First-principles data

With r2SCAN+rVV10 shifted to the HSE06 gap, we obtain for C4H8BF4N5 (space group P-1) a refractive index n (λ → ∞) of 1.60, a high-frequency dielectric constant ε_∞ of 2.56, an index of refraction n for 589 nm light of 1.63, a long-wavelength Δn of 0.334, a refractive-index anisotropy at 589 nm of 0.368 and an Abbe number V_d of 34.

With r2SCAN shifted to the HSE06 gap, we obtain for MoBi14O24 (space group I4/m, tetragonal) a refractive index n (λ → ∞) of 2.91, a high-frequency dielectric constant ε_∞ of 8.49, an index of refraction n for 589 nm light of 2.30, a long-wavelength Δn of 0.021, a refractive-index anisotropy at 589 nm of 0.268 and an E_onset (direct absorption, α = 1/μm) of 0.82 eV.

Calculations on TaAg2KSe4 (space group Ama2, orthorhombic) with r2SCAN+rVV10 shifted to the HSE06 gap yield a refractive index n (λ → ∞) of 2.39, a high-frequency dielectric constant ε_∞ of 5.72, an index of refraction n for 589 nm light of 2.61, a long-wavelength Δn of 0.071, a refractive-index anisotropy at 589 nm of 0.081 and an E_onset (direct absorption, α = 1/μm) of 2.65 eV.

Calculations on In2NiPbO6 (space group R3, rhombohedral) with r2SCAN+U shifted to the HSE06 gap yield a refractive index n (λ → ∞) of 2.20, a high-frequency dielectric constant ε_∞ of 4.86, an index of refraction n for 589 nm light of 2.36, a long-wavelength Δn of 0.040, a refractive-index anisotropy at 589 nm of 0.029 and an E_onset (direct absorption, α = 1/μm) of 2.41 eV.

With r2SCAN+U+rVV10 shifted to the HSE06 gap, we obtain for MnFr4Sb2Cl12 (space group R-3m, rhombohedral) a refractive index n (λ → ∞) of 1.91, a high-frequency dielectric constant ε_∞ of 3.65, an index of refraction n for 589 nm light of 1.98, a long-wavelength Δn of 0.010, a refractive-index anisotropy at 589 nm of 0.015 and an Abbe number V_d of 18.

Calculations on Cd2MgCl6 (space group C2/m, monoclinic) with r2SCAN+rVV10 shifted to the HSE06 gap yield a refractive index n (λ → ∞) of 1.80, a high-frequency dielectric constant ε_∞ of 3.24, an index of refraction n for 589 nm light of 1.83, a long-wavelength Δn of 0.042, a refractive-index anisotropy at 589 nm of 0.045 and an Abbe number V_d of 41.

With r2SCAN+U shifted to the HSE06 gap, we obtain for Ni3P2O8 (space group P-1, triclinic) a refractive index n (λ → ∞) of 1.76, a high-frequency dielectric constant ε_∞ of 3.11, an index of refraction n for 589 nm light of 1.79, a long-wavelength Δn of 0.043, a refractive-index anisotropy at 589 nm of 0.046 and an Abbe number V_d of 43.

Calculations on ZnSb2 (space group P21/c) with r2SCAN+rVV10 shifted to the HSE06 gap yield a refractive index n (λ → ∞) of 3.64, a high-frequency dielectric constant ε_∞ of 13.3, an index of refraction n for 589 nm light of 4.30, a long-wavelength Δn of 0.239, a refractive-index anisotropy at 589 nm of 0.232 and an E_onset (direct absorption, α = 1/μm) of 1.05 eV.

Calculations on Bi2YNa3S6 (space group C2/m, monoclinic) with r2SCAN shifted to the HSE06 gap yield a refractive index n (λ → ∞) of 2.63, a high-frequency dielectric constant ε_∞ of 6.92, an index of refraction n for 589 nm light of 2.86, a long-wavelength Δn of 0.208, a refractive-index anisotropy at 589 nm of 0.284 and an Abbe number V_d of 8.9.

With r2SCAN shifted to the HSE06 gap, we obtain for Ho2OSeF2 (space group P63/m, hexagonal) a refractive index n (λ → ∞) of 2.12, a high-frequency dielectric constant ε_∞ of 4.49, an index of refraction n for 589 nm light of 2.18, a long-wavelength Δn of 0.106, a refractive-index anisotropy at 589 nm of 0.128 and an Abbe number V_d of 24.

Calculations on AlW2MoO8 (space group P2/c) with r2SCAN+U shifted to the HSE06 gap yield a refractive index n (λ → ∞) of 2.44, a high-frequency dielectric constant ε_∞ of 5.97, an index of refraction n for 589 nm light of 2.47, a long-wavelength Δn of 0.123, a refractive-index anisotropy at 589 nm of 0.288 and an E_onset (direct absorption, α = 1/μm) of 1.62 eV.

Calculations on MnAt2O6 (space group P21, monoclinic) with r2SCAN+U shifted to the HSE06 gap yield a refractive index n (λ → ∞) of 2.34, a high-frequency dielectric constant ε_∞ of 5.49, an index of refraction n for 589 nm light of 2.51, a long-wavelength Δn of 0.218, a refractive-index anisotropy at 589 nm of 0.284 and an E_onset (direct absorption, α = 1/μm) of 2.73 eV.